First-principles data

Crystal & Space group & Case & Theory & Remark & Result \\
\hline
polar orthorhombic (Pca21) Hf0.5Zr0.5O2 with Nb on 12.5% of the cation sites and compensating vacancies on 3.12% of the cation sites & - & stress-free, one quasi-random Zr14Hf13Nb4O64 cell, uniform polarization reversal through the tetragonal structure & r²SCAN+rVV10 & the tetragonal structure is no minimum here, so the path may pass by others & mean anion travel with respect to the cation sublattice 0.583 Å; effective charge of an anion over its travel -1.96 e \\
InPd5Se & P4/mmm & r2SCAN lattice parameters and atomic positions & r²SCAN + SOC & - & a-axis ρ₀λ figure of merit in the constant-mean-free-path approximation 19.5 ×10⁻¹⁶ Ω m²; c-axis ρ₀λ figure of merit in the constant-mean-free-path approximation 18.6 ×10⁻¹⁶ Ω m²; ρ×λ figure of merit (constant mean free path, from the isotropic average of the conductivity tensor) 19.2 ×10⁻¹⁶ Ω m² \\
cyclo[CH2CH2CH2CHCH] adsorbed on Si-terminated HfSi(210) (axes b < c < a) & - & - & rev-vdW-DF2 & this method missed its lab check on binding energies & G_ads (harmonic), 10 Pa, 200 °C 0.31 eV; G_ads (harmonic), 10 Pa, 300 °C 0.56 eV; G_ads (harmonic), 10 Pa, 400 °C 0.81 eV \\
fluorine-passivated α-Al2O3(0001) with 15.3 fluorine atoms per nm² & - & reaction Al* + F* + SiBr4(g) → AlBr* + SiFBr3(g) at a top Al atom (originally bonded to 3 O and 3 F), surface unit cell of 1.37 nm² & HSE06-D3(BJ)//r²SCAN+rVV10 & not checked against measurements & ΔE_rxn for the ligand-uptake step 0.76 eV \\